According to LDA, InBAs2 (space group R3m) has a lowest optical phonon at the zone centre (negative if imaginary) of 57.11 cm⁻¹.

According to PET-MAD-S 1.6 (machine-learned potential), CuGaSTe (space group R3m) (+2% uniaxial strain along [0001]) has an energy relative to the unstrained cell of 2.473 meV/atom and a uniaxial stress, positive in tension of 1.669 GPa.